Q: What does PBEsol give for Mo solute atom in the Σ9 (221)/[1-10] symmetric tilt GB of face-centred cubic Ir (A = 0.89 nm² per solute) (remark: only its sign in r2SCAN was checked against measurements)?
A: The effect of solute on work of separation, per solute atom, Rice-Wang (positive = cohesion-enhancing, negative = embrittling), ground-state solute site on either fracture surface is -0.20 eV.

Task: estimate the transition-state theory on RPBE result for a stepped Ni(100) surface with a single Fe adatom at a close-packed step (remark: the same calculation in r2SCAN+rVV10 missed its lab check on barriers).
Answer: per-path rate constant for adatom hopping on the terrace at 25 °C 2.0 s⁻¹, per-path rate constant for adatom hopping on the terrace at 100 °C 570 s⁻¹, per-path rate constant for adatom hopping on the terrace at 250 °C 370000 s⁻¹ and per-path rate constant for adatom hopping on the terrace at 400 °C 1.3e+07 s⁻¹

Q: What does PBEsol on r²SCAN+rVV10 geometries give for an anatase cell of 16 TiO2 units with 1 In and 1 Ta occupying Ti positions (most favorable arrangement found, cell and ions relaxed, space group Pm, axes referred to ideal anatase, a ≤ b) (remark: this method missed its lab check)?
A: The optical dielectric constant along the a axis is 6.55, the ε∞ along b is 6.50 and the ε∞ (E ∥ c) is 5.96.

Task: estimate the binary-encounter-Bethe (BEB) theory on G0W0 levels//ωB97X-D3(BJ) result for gaseous MoBr5 (name: molybdenum pentabromide) (remark: not checked against measurements).
Answer: total EI cross section (70 eV) 26.8 Å², total EI cross section (100 eV) 25.0 Å², total EI cross section (200 eV) 18.7 Å², total EI cross section (500 eV) 10.5 Å² and total EI cross section (1000 eV) 6.26 Å²

Task: estimate the optB88-vdW//rev-vdW-DF2 result for MoOCl2 on Si-precovered (17.7 nm⁻²), Si-terminated Mo3Si(110) (A = 1.35 nm²) (remark: the same calculation in rev-vdW-DF2 missed its lab check on clean surfaces; the search may have missed a lower arrangement of the layer).
Answer: Ead (negative = bound) -3.41 eV

Q: What does r²SCAN-D4/SMD//B3LYP-D4 give for the aqueous cleavage of the Si-N bond of Si(NH2)(OH)2-NH2 (a cluster model of silicon nitride) by the HO2⁻ anion with its O-O bond intact (3 additional explicit H₂O, etchant at 1 mol L⁻¹, associative reaction path) (remark: this method missed its lab check)?
A: The ΔGRC relative to isolated reactants (T = 25 °C) is -0.8 kJ/mol, the free energy of the Si–O bond-forming transition state TS1 relative to the isolated reactants at 25 °C is 25.7 kJ/mol, the relative free energy ΔG of the adduct IM1 at 25 °C (separated reactants taken as zero) is 12.0 kJ/mol, the Gibbs free energy of TS2 (2 H transfers) relative to the separated reactants at 25 °C is 19.7 kJ/mol, the relative Gibbs energy of the adduct INT2 (25 °C, separated reactants as zero) is -10.5 kJ/mol and the free energy of the third transition state (Si-N bond breaking) with respect to the isolated reactants at 25 °C is 1.7 kJ/mol.

Task: estimate the RPBE//rev-vdW-DF2 result for the elementary step (CH3)3CNH2* → CH3C(CH2)(CH3)NH2* + H* on CH2CHCHCH2-covered Ru(0001) with 2.0 preadsorbed CH2CHCHCH2 per nm² (A = 1.02 nm²) (remark: the reactant is unbound in this method, so this means little).
Answer: activation energy from the adsorbed reactant 1.13 eV

Q: What does r²SCAN+rVV10 give for a substrate-free Hf0.5Zr0.5O2 film 6 cation layers thick, cut parallel to the (101) plane of the tetragonal P42/nmc crystal (indexed on a 3.6 × 3.6 × 5.2 Å cell, Hf and Zr in alternate planes, with 2 H2O taken up on each face, doped with 1 Ge for Hf per 45 Å² cell, dopants in the outermost cation layer at the face with the higher vacuum level before doping) (remark: not checked against measurements; sensitive to the arrangement of H)?
A: The mean Δ bond vector, doped vs undoped, cation layer 1 from the face with the higher undoped vacuum level is 0.23 Å, the mean Δ bond vector, doped vs undoped, cation layer 2 from the face with the higher undoped vacuum level is 0.12 Å, the mean Δ bond vector, doped vs undoped, cation layer 3 from the face with the higher undoped vacuum level is 0.04 Å, the mean Δ bond vector, doped vs undoped, cation layer 4 from the face with the higher undoped vacuum level is 0.01 Å, the mean Δ bond vector, doped vs undoped, cation layer 5 from the face with the higher undoped vacuum level is 0.01 Å and the mean Δ bond vector, doped vs undoped, cation layer 6 from the face with the higher undoped vacuum level is 0.01 Å.

Task: estimate the r²SCAN+rVV10 with HSE06 band edges result for Ir incorporated on the In sublattice (Ir_In) in cubic ordered In0.75Al0.25As (P-43m) (atomically ordered alloy) (remark: spin-orbit coupling matters here, and is left out; less sure for a partly filled d or f shell).
Answer: (+1/0) defect level above the top of the valence band 0.54 eV and (+1/0) defect level below the bottom of the conduction band 0.49 eV

Q: What does r²SCAN+rVV10 give for the etch step (*Ge)2(*SiH)Ge• + CHF3(g) → (*Ge)2(*SiH)GeF + CHF2(g) (the dangling bond taking F from CHF3) on Si0.5Ge0.5(100)-2×1 with one H saturating the dangling bond of each dimer atom (in-plane cell area of 1.22 nm²) (remark: one random arrangement of the alloy)?
A: The ΔZPE‡ (relative to the adsorbed state) is -0.09 eV, the ΔZPE (separated reactants → TS) is -0.08 eV, the zero-point energy correction to the adsorption energy prior to reaction is 0.01 eV and the zero-point contribution to ΔE_rxn from separated reactants to separated products is -0.11 eV.

Q: What does r²SCAN+rVV10 give for the ligand transfer F* + Hacac → acac* + HF, which hands acac to a top Sc atom (originally bonded to 5 F) on ScF3(100), fivefold site (cell area 1.62 nm²) (remark: this method missed its lab check on barriers; a higher saddle may lie on the way; a lower path may exist; a more strongly bound state lies off this path)?
A: The overall barrier including desorption (largest rise from any state to a later one) is 1.03 eV.

Q: What does RPBE//r²SCAN+rVV10 give for the reaction Ge-H* + TiCl4 → Ge-Cl* + TiHCl3 (ligand's swap with surface hydrogen) on H-terminated Ge(100)-(2×1) with one H per dimer atom (surface supercell of 1.28 nm²) (remark: not checked against measurements)?
A: The precursor-state adsorption energy before reaction (negative = bound) is 0.50 eV, the overall reaction energy, from separated reactants to separated products is 1.12 eV, the E_rxn with the gaseous product still adsorbed, relative to the separated reactants is 1.32 eV and the desorption energy of the gas-phase product is -0.20 eV.

Task: estimate the r²SCAN+rVV10 result for a 3-atom In cluster on θ-TaN(0001) with a full layer of NH in the sites of the next N (not reacted with the substrate) (remark: this method missed its lab check; the program warned about an electronic state; the slab's magnetism may be an artefact; an idealized termination).
Answer: energy change on going from the flat-lying to the heaped or upright form 0.22 eV

Q: What does r²SCAN+rVV10 give for a surface Zn atom (bonded to 3 O, and to N of the adsorbate; 1.3 Å below the adsorbate-free surface's top heavy atom) beside intact adsorbed trisilylamine on hydroxylated (0001) surface of wurtzite ZnO with 5.6 bridging OH groups per nm² (0.92 nm⁻² coverage) (remark: the slab has an unscreened polarization field; at best metastable, as a reacted form is lower; a bond of the surface opens)?
A: The length of the shortest zinc–oxygen bond is 1.95 Å, the maximum Zn–O bond length is 1.98 Å and the length of the Zn-N bond to the adsorbed species is 2.14 Å.

Task: estimate the HSE06 ΔSCF on r²SCAN+rVV10 geometries result for a Cl atom (bonded to Hf of the surface; accepting an H bond from O) of reacted AlCl3 (split into AlCl2 (on Hf and O) and Cl (on Hf)) on hydroxylated m-HfO2(001) at a bridging OH coverage of 7.6 nm⁻² (0.95 nm⁻² coverage) (remark: its lab check passed, but had no case like this; other products may be lower).
Answer: binding energy Eb of the chlorine 2p3/2 level with respect to the vacuum level of the surface without adsorbates (calibrated to one measured line) 202.66 eV

Task: estimate the HSE06-D3(BJ)//r²SCAN+rVV10 with a ωB97M-V cluster correction result for the reaction O-H* + Sn(iPr)(NMe2)3 → O-Sn(iPr)(NMe2)2* + HNMe2 (first ligand exchange) on α-cristobalite SiO2(101) surface with 4.9 single silanol groups/nm² (simulation cell of area 1.63 nm²) (remark: r2SCAN+rVV10 missed its lab check on barriers; no saddle was found; other bonds change too; the barrier from the intact adsorbed state is unknown).
Answer: overall energy barrier including desorption (largest rise from any state to a subsequent one) 0.58 eV

Task: estimate the DD-RSH-CAM result for C incorporated on the Mo sublattice (C_Mo) in molybdenite (MoS2) (P63/mmc) (remark: a charge may not be stable).
Answer: lowest stable defect charge state -2 e

Q: What does PBEsol give for co-substituted antipolar Pbca-Hf0.5Zr0.5O2 with La at a cation fraction of 3.12% and F at an anion fraction of 1.56% (0 GPa, Zr16Hf15LaO63F quasirandom supercell, single configuration) (remark: not checked against measurements)?
A: The energy referenced to the polar Pca21 structure is -13.3 meV per formula unit.

Task: estimate the harmonic transition-state theory on rev-vdW-DF2 result for the elementary step CH3CH2OH* → CH3CHOH* + H* on CO-covered Mo(110) with 10.7 preadsorbed CO per nm² (A = 1.12 nm²) (remark: this method missed its lab check on clean surfaces' barriers; includes a transfer of charge that depends on the cell, and is probably overstated).
Answer: lg(k_rev/s⁻¹) at 300 °C, site-normalised, unit coverages 1.2

Task: estimate the HSE06 result for Pd incorporated on the Al sublattice (Pd_Al) in α-Al2O3 (charge 0, spin 1/2, about C1 symmetry, nucleus: O with 3 Al at 1.80 to 1.92 Å and 1 Pd at 2.10 Å, 2.1 Å from the atom with the most spin).
Answer: smallest-magnitude principal value of the ¹⁷O hyperfine tensor -57.1 MHz, ¹⁷O HFC principal value Aii (second largest in magnitude) -57.3 MHz, largest-magnitude principal value of the ¹⁷O hyperfine tensor -129 MHz and core spin-polarisation contribution to A_iso(¹⁷O) 19.0 MHz

Q: What does ωB97M-V/SMD//B3LYP-D4 with 12 explicit outer waters and a learned potential's vibrations give for the aqueous conversion of [BaBr(H2O)8]⁺ (capped square antiprismatic, singlet) to [BaBr(H2O)7]⁺ (dodecahedral, singlet) (stoichiometry completed with H₂O(l)) (remark: not checked against measurements; unsure by about 10 kJ/mol)?
A: The standard ΔG at 25 °C is 18.0 kJ/mol.

Q: What does LDA give for In+La co-substituted AlN in the zinc blende structure (cation site fractions: In 8.33%, La 8.33%) (0 GPa, Al40In4La4N48 quasirandom supercell, single configuration) (remark: not checked against measurements)?
A: The lattice constant a is 4.483 Å.

Task: estimate the HSE06 result for H at an interstitial site neighboring Y incorporated on the Ti sublattice (H_i–Y_Ti) in anatase TiO2 (charge +1, spin 1/2, about Cs symmetry, nucleus: Y with 6 O at 2.14 to 2.34 Å, part of the defect, 2.34 Å from the atom with the most spin) (remark: a lower, rearranged state exists; the isotropic part lacks core polarization).
Answer: smallest-magnitude principal value of the ⁸⁹Y hyperfine tensor 3.91 MHz, ⁸⁹Y principal hyperfine coupling constant (intermediate in magnitude) 5.00 MHz and ⁸⁹Y HFC principal value (largest in magnitude) 5.52 MHz

Task: estimate the r²SCAN on HSE06 geometries result for the N vacancy neighboring Zr incorporated on the Al sublattice (V_N–Zr_Al) in wurtzite AlN (P63mc) (charge +1, spin 1/2, about Cs symmetry, nucleus: N with 4 Al at 1.88 to 1.89 Å, 3.7 Å from the atom with the most spin, mean of 2 alike).
Answer: ¹⁴N quadrupole coupling constant e²qQ/h 0.21 MHz and Voronoi spin population of the atom 0.032 electrons

Q: What does PBEsol on HSE06 geometries give for Ti on Hf's site next to a vacancy of O in HfSiO4 (I41/amd) (charge +1, spin 1/2, about Cs symmetry, nucleus: O with 1 Si at 1.62 Å, 1 Ti at 2.07 Å and 1 Hf at 2.29 Å, 2.07 Å from the atom with the most spin, mean of 2 alike)?
A: The isotropic ¹⁷O hyperfine constant A_iso is 5.52 MHz, the axial component of the ¹⁷O hyperfine tensor, (A∥ − A_iso)/2 is -0.85 MHz and the Voronoi spin population of the atom is 0.007 electrons.

Task: estimate the r2SCAN result for Pt on Si's site in Ni3Si (Pm-3m).
Answer: partial charge on platinum from Bader analysis -0.62 e, Pt site moment, m(Pt) 0.3 μB, defect relaxation volume 6.9 Å³ and shortest platinum-nickel distance 2.52 Å

Task: estimate the DD-r²SCAN result for F at an interstitial site neighboring Ge at a substitutional site (F_i–Ge_Si) in diamond cubic Si (Fd-3m) (net spin moment: 1 μB for charge 0, 0 μB for charge -1, metastable defect configuration for charge 0) (remark: one charge is never the lowest (negative U); the pair isn't bound at some charges; from an extrapolated curve; such values missed their lab check).
Answer: structural relaxation energy of the q = 0 state from the atomic positions of the q = -1 state 0.14 eV and Huang–Rhys factor in charge state 0, starting from the geometry of charge state -1 5.4

Task: estimate the r2SCAN result for F-substituted cubic SrTiO3 (Pm-3m) ([F] = 1.0×10²¹ cm⁻³, 2.08% of O sites) (periodic neutral impurities, r2SCAN lattice of the undoped host, spin-orbit coupling neglected) (remark: not checked against measurements; forms that distort the whole host were lower).
Answer: root-mean-square matrix element for electron scattering by dopants, multiplied by the cell volume, at wavevector transfer 0.80 Å⁻¹ and 0.09 eV from the band edge 3 eV Å³

Task: estimate the r2SCAN result for Ge incorporated on the Si sublattice (Ge_Si) in orthorhombic nickel silicide NiSi (Pnma) (MnP-type, supercell with 96 lattice sites) (remark: so small an offset may be numerical).
Answer: off-center displacement of Ge 0.03 Å

Q: What does HSE06 ΔSCF give for a Si atom (bonded to 4 Si at 2.31 to 2.35 Å; 4.0 Å from the defect's centre; 4.2 Å into the Si from the interface) at a Si vacancy (charge 0; 0.9 Å into the Si from the interface) in a stack of SiO2 on (111)-oriented Si (remark: atoms' shifts narrowly missed their lab check; one small model of the interface; the frozen core made Si's shifts 12% too large in test molecules)?
A: The Si 2p chemical shift relative to the same atom in the absence of the defect is -0.17 eV.

Q: What does r²SCAN+rVV10 give for Ta(NMe2)5 adsorbed on bare β-Si3N4(0001) (undissociated, 0.67 molecules/nm²) (remark: the surface is metastable, as it has a lower form; at best metastable, as a reacted form is lower in r2SCAN+rVV10)?
A: The surface deformation energy is 2.08 eV, the adsorbate deformation energy is 4.36 eV, the interaction energy (E_int) of the distorted fragments, adsorbate and surface is -10.53 eV and the non-local dispersion part of the adsorption energy is -1.18 eV.

Task: estimate the HSE06 result for F on O's site next to Sr on Zr's site in monoclinic ZrO2 (P21/c) (charge 0, spin 1/2, on the O site with 3 Zr at a mean 2.09 Å, about C1 symmetry, nucleus: Zr with 7 O at 2.04 to 2.31 Å, 3.94 Å from the atom with the most spin) (remark: this charge is never the stable one; the sign means little, as η is near 1).
Answer: ⁹¹Zr nuclear quadrupole coupling constant (NQCC) -22.0 MHz and nuclear quadrupole coupling asymmetry η 0.96